DFT results

We ran r2SCAN on a Ga atom (bonded to 5 O at 1.90 to 2.14 Å) in In-Ga-Zn oxide (amorphous, 2:1:3 metal atomic ratio) (defect-free quenched configuration #7) (remark: such values missed their lab check; a learned potential made the glass) and found that its quadrupole coupling C_Q of ⁷¹Ga is 19.6 MHz and its field-gradient asymmetry η is 0.61. When a Ga atom (with a share of the trapped electrons; neighbours O at 1.89, 2.03, 2.04 and 2.10 Å; nearest metal Ga at 2.42 Å; 3.63 Å from the defect) at an O vacancy holding one H (charge -1; as H on metal; the missing O was bonded to 3 Ga; nearest metals Ga at 1.9 Å, Ga at 2.0 Å, Ga at 2.2 Å, Ga at 3.0 Å and Ga at 3.2 Å) in a-Ga₂O₃ is calculated with r2SCAN (remark: such values missed their lab check; a learned potential made the glass; metals trap two of the electrons), the quadrupole coupling C_Q of ⁷¹Ga is -35.4 MHz and the field-gradient asymmetry η is 0.68. When a Ga atom (neighbours O at 1.87, 1.87 and 1.95 Å; H at 1.61 and 2.00 Å; nearest metal Zn at 3.17 Å; 1.61 Å from the defect) at an O vacancy holding two H (charge 0; as two H on metals; the missing O was bonded to 1 In, 1 Ga and 1 Zn; nearest metals Ga at 1.8 Å, Zn at 1.9 Å, In at 2.2 Å, Ga at 3.2 Å and Ga at 3.5 Å) in In-Ga-Zn oxide (amorphous, 3:2:1 metal atomic ratio) is calculated with HSE06 on r2SCAN geometries (remark: such values missed their lab check; a learned potential made the glass), the quadrupole coupling C_Q of ⁷¹Ga is -17.8 MHz and the field-gradient asymmetry η is 0.33. We ran r2SCAN on a Ga atom (with a share of the trapped electrons; neighbours O at 1.85, 1.91 and 2.02 Å; nearest metal In at 2.67 Å; 1.52 Å from the defect) at an O vacancy (charge 0; the missing O was bonded to 1 In, 1 Ga and 1 Zn; nearest metals Ga at 1.5 Å, In at 1.6 Å, Zn at 2.2 Å, Ga at 3.3 Å and Ga at 3.6 Å) in In-Ga-Zn oxide (amorphous, 1:4:1 metal atomic ratio) (remark: such values missed their lab check; a learned potential made the glass) and found that its quadrupole coupling C_Q of ⁷¹Ga is 28.2 MHz and its field-gradient asymmetry η is 0.77. When a Ga atom (with a share of the trapped electrons; neighbours O at 1.87, 1.89 and 2.01 Å; nearest metal Zn at 2.66 Å; 1.46 Å from the defect) at an O vacancy with one H 2.3 Å away (charge -1; as H on metal; the missing O was bonded to 1 Ga and 3 Zn; the metals nearest to the vacant site are Ga at 1.5 Å, Zn at 1.7 Å, Zn at 1.7 Å, Zn at 2.6 Å and In at 3.4 Å) in amorphous In-Ga-Zn oxide (In:Ga:Zn = 1:3:6) is calculated with LAK on r2SCAN geometries (remark: such values missed their lab check; a learned potential made the glass; metals trap two of the electrons, and in HSE06 such forms are almost never as stable as charge +1), the quadrupole coupling C_Q of ⁷¹Ga is -21.9 MHz and the field-gradient asymmetry η is 0.67. When a Ga atom (bonded to 4 O; 2.99 Å from the defect) at an O vacancy holding two H (charge +2; as one H on metal and a hydroxyl; the missing O was bonded to 4 In; nearest metals In at 2.1 Å, In at 2.3 Å, In at 2.5 Å, In at 2.6 Å and Ga at 3.3 Å) in In-Ga-Zn oxide (amorphous, 4:1:1 metal atomic ratio) is calculated with r2SCAN (remark: such values missed their lab check; a learned potential made the glass), the quadrupole coupling C_Q of ⁷¹Ga is 11.9 MHz and the field-gradient asymmetry η is 0.34. We ran r2SCAN on a Ga atom (bonded to 4 O at 1.82 to 1.91 Å) in amorphous In-Ga mixed oxide with a molar In-to-Ga ratio of 1:5 (defect-free quenched configuration #6) (remark: such values missed their lab check; a learned potential made the glass) and found that its quadrupole coupling C_Q of ⁷¹Ga is -10.0 MHz and its field-gradient asymmetry η is 0.84. When a Ga atom (bonded to 4 O at 1.78 to 1.85 Å) in amorphous Ga-Zn mixed oxide with a molar Ga-to-Zn ratio of 5:1 (defect-free quenched configuration #4) is calculated with r2SCAN (remark: such values missed their lab check; a learned potential made the glass), the quadrupole coupling C_Q of ⁷¹Ga is -13.0 MHz and the field-gradient asymmetry η is 0.74. When a Ga atom (bonded to 4 O; 3.04 Å from the defect) at an O vacancy (charge 0; the missing O was bonded to 1 Ga and 2 Zn; nearest metals Ga at 1.5 Å, Zn at 1.5 Å, Zn at 1.9 Å, Ga at 3.0 Å and Zn at 3.3 Å) in amorphous Ga-Zn mixed oxide with a molar Ga-to-Zn ratio of 1:2 is calculated with LAK on r2SCAN geometries (remark: such values missed their lab check; a learned potential made the glass), the quadrupole coupling C_Q of ⁷¹Ga is -8.1 MHz. When a Ga atom (bonded to 4 O at 1.81 to 1.88 Å) (the higher in coupling of 2 such) in amorphous Ga-Zn mixed oxide with a molar Ga-to-Zn ratio of 1:1 (defect-free quenched configuration #7) is calculated with r2SCAN (remark: such values missed their lab check; a learned potential made the glass), the quadrupole coupling C_Q of ⁷¹Ga is 16.5 MHz and the field-gradient asymmetry η is 0.31. We ran HSE06 on r2SCAN geometries on a Ga atom (bonded to 4 O; 3.90 Å from the defect) at interstitial H (charge +1; as a hydroxyl; nearest metals Ga at 2.4 Å, In at 2.8 Å, Ga at 2.8 Å, In at 3.0 Å and Ga at 3.1 Å) in amorphous In-Ga oxide (In:Ga = 1:2) (remark: such values missed their lab check; a learned potential made the glass) and found that its quadrupole coupling C_Q of ⁷¹Ga is 18.3 MHz. We ran LAK on r2SCAN geometries on a Ga atom (with a share of the trapped electrons; neighbours O at 1.88, 1.91 and 2.06 Å; nearest metal In at 2.65 Å; 1.59 Å from the defect) at an O vacancy with one H 2.9 Å away (charge -1; as H on metal; the missing O was bonded to 2 In, 1 Ga and 1 Zn; the metals nearest to the vacant site are Ga at 1.6 Å, In at 1.9 Å, Zn at 2.3 Å, In at 2.3 Å and Zn at 3.0 Å) in In-Ga-Zn oxide (amorphous, 2:1:1 metal atomic ratio) (remark: such values missed their lab check; a learned potential made the glass; it may ionize in a larger cell; metals trap two of the electrons, and in HSE06 such forms are almost never as stable as charge +1; the sign means little, as η is near 1) and found that its quadrupole coupling C_Q of ⁷¹Ga is -17.4 MHz and its field-gradient asymmetry η is 0.97. When a Ga atom (neighbours O at 1.81, 1.83 and 1.96 Å; H at 1.68 Å; nearest metal Ga at 2.85 Å; 1.68 Å from the defect) at an O vacancy holding two H (charge +2; as one H on metal and a hydroxyl; the missing O was bonded to 2 Ga and 1 Zn; nearest metals Ga at 1.8 Å, Ga at 1.9 Å, Zn at 3.2 Å, Ga at 3.4 Å and Ga at 3.5 Å) in amorphous Ga-Zn mixed oxide with a molar Ga-to-Zn ratio of 2:1 is calculated with HSE06 on r2SCAN geometries (remark: such values missed their lab check; a learned potential made the glass), the quadrupole coupling C_Q of ⁷¹Ga is -26.0 MHz and the field-gradient asymmetry η is 0.75. When a Ga atom (bonded to 5 O; 3.75 Å from the defect) at an O vacancy with one H 2.3 Å away (charge -1; as H on metal; the missing O was bonded to 2 In and 2 Zn; the metals nearest to the vacant site are Zn at 1.6 Å, In at 1.8 Å, Zn at 1.9 Å, In at 2.3 Å and Ga at 3.4 Å) in a-InGaZnO₄ obtained at a quenching rate of 270 K ps⁻¹ is calculated with r2SCAN (remark: such values missed their lab check; a learned potential made the glass; it may ionize in a larger cell; metals trap two of the electrons, and in HSE06 such forms are almost never as stable as charge +1), the quadrupole coupling C_Q of ⁷¹Ga is -15.2 MHz and the field-gradient asymmetry η is 0.77. We ran r2SCAN on a Ga atom (bonded to 5 O; 3.27 Å from the defect) at interstitial H (charge -1; as a hydroxyl; nearest metals Ga at 2.3 Å, Ga at 2.4 Å, In at 2.6 Å, In at 2.8 Å and Ga at 3.0 Å) in amorphous In-Ga mixed oxide with a molar In-to-Ga ratio of 2:1 (remark: such values missed their lab check; a learned potential made the glass; it may ionize in a larger cell; metals trap two of the electrons, and in HSE06 such forms are almost never as stable as charge +1; includes a lasting rearrangement of the glass; the sign means little, as η is near 1) and found that its quadrupole coupling C_Q of ⁷¹Ga is 8.0 MHz and its field-gradient asymmetry η is 0.93. We ran r2SCAN on a Ga atom (bonded to 6 O at 1.92 to 2.33 Å) in In-Ga-Zn oxide (amorphous, 3:1:1 metal atomic ratio) (defect-free quenched configuration #8) (remark: such values missed their lab check; a learned potential made the glass) and found that its quadrupole coupling C_Q of ⁷¹Ga is 16.8 MHz and its field-gradient asymmetry η is 0.17. When a Ga atom (bonded to 4 O; 3.49 Å from the defect) at an O vacancy with one H 2.3 Å away (charge -1; as H on metal; the missing O was bonded to 2 In and 1 Zn; the metals nearest to the vacant site are In at 1.6 Å, In at 1.8 Å, Zn at 2.3 Å, Zn at 2.8 Å and Zn at 3.3 Å) in amorphous In-Ga-Zn oxide (In:Ga:Zn = 2:1:2) is calculated with HSE06 on r2SCAN geometries (remark: such values missed their lab check; a learned potential made the glass; metals trap two of the electrons, and in HSE06 such forms are almost never as stable as charge +1), the quadrupole coupling C_Q of ⁷¹Ga is 17.6 MHz. We ran HSE06 on r2SCAN geometries on a Ga atom (bonded to 4 O; 2.91 Å from the defect) at an O vacancy (charge 0; the missing O was bonded to 2 In and 1 Ga; nearest metals Ga at 1.5 Å, In at 2.4 Å, In at 2.5 Å, Zn at 2.9 Å and Ga at 2.9 Å) in In-Ga-Zn oxide (amorphous, 2:3:1 metal atomic ratio) (remark: such values missed their lab check; a learned potential made the glass) and found that its quadrupole coupling C_Q of ⁷¹Ga is -10.6 MHz. When a Ga atom (bonded to 4 O; 3.70 Å from the defect) at an O vacancy (charge 0; the missing O was bonded to 3 Zn; nearest metals Zn at 1.6 Å, Zn at 1.7 Å, Zn at 2.1 Å, Zn at 3.0 Å and Zn at 3.0 Å) in In-Ga-Zn oxide (amorphous, 1:1:4 metal atomic ratio) is calculated with HSE06 on r2SCAN geometries (remark: such values missed their lab check; a learned potential made the glass), the quadrupole coupling C_Q of ⁷¹Ga is -15.0 MHz. When a Ga atom (bonded to 4 O and 1 H; to 4 O without the defect; 1.84 Å from the defect) at an O vacancy holding one H (charge -1; as H on metal; the missing O was bonded to 1 Ga and 3 Zn; nearest metals Ga at 1.6 Å, Zn at 1.8 Å, Zn at 2.1 Å, Zn at 2.7 Å and Ga at 3.2 Å) in amorphous Ga-Zn oxide (Ga:Zn = 1:5) is calculated with LAK on r2SCAN geometries (remark: such values missed their lab check; a learned potential made the glass; metals trap two of the electrons, and in HSE06 such forms are almost never as stable as charge +1), the quadrupole coupling C_Q of ⁷¹Ga is -6.1 MHz. We ran LAK on r2SCAN geometries on a Ga atom (bonded to 4 O; 3.90 Å from the defect) at interstitial H (charge -1; as H on metal; nearest metals In at 1.8 Å, In at 2.1 Å, In at 3.1 Å, Ga at 3.3 Å and Ga at 3.3 Å) in amorphous In-Ga mixed oxide with a molar In-to-Ga ratio of 1:1 (remark: such values missed their lab check; a learned potential made the glass; usually not the lowest form at this charge; includes a lasting rearrangement of the glass) and found that its quadrupole coupling C_Q of ⁷¹Ga is 16.3 MHz. We ran r2SCAN on a Ga atom (bonded to 4 O at 1.81 to 1.92 Å) in amorphous In-Ga-Zn oxide (In:Ga:Zn = 1:2:1) (defect-free, quenched sample 7) (remark: such values missed their lab check; a learned potential made the glass; the sign means little, as η is near 1) and found that its quadrupole coupling C_Q of ⁷¹Ga is -17.4 MHz and its field-gradient asymmetry η is 0.97. We ran r2SCAN on a Ga atom (bonded to 4 O; to 5 O without the defect; 3.59 Å from the defect) at an O vacancy (charge +2; the missing O was bonded to 2 In and 2 Ga; nearest metals Ga at 2.2 Å, Ga at 2.3 Å, In at 2.3 Å, In at 2.4 Å and Ga at 3.6 Å) in amorphous In-Ga mixed oxide with a molar In-to-Ga ratio of 3:1 (remark: such values missed their lab check; a learned potential made the glass) and found that its quadrupole coupling C_Q of ⁷¹Ga is 23.0 MHz and its field-gradient asymmetry η is 0.80. When a Ga atom (bonded to 4 O; 3.75 Å from the defect) at an O vacancy holding one H (charge -1; as H on metal; the missing O was bonded to 2 Ga and 1 Zn; nearest metals Ga at 1.6 Å, Zn at 1.7 Å, Ga at 1.9 Å, Ga at 2.9 Å and Zn at 3.4 Å) in amorphous In-Ga-Zn oxide (In:Ga:Zn = 1:3:2) is calculated with r2SCAN (remark: such values missed their lab check; a learned potential made the glass; it may ionize in a larger cell; metals trap two of the electrons, and in HSE06 such forms are almost never as stable as charge +1), the quadrupole coupling C_Q of ⁷¹Ga is 20.7 MHz and the field-gradient asymmetry η is 0.07.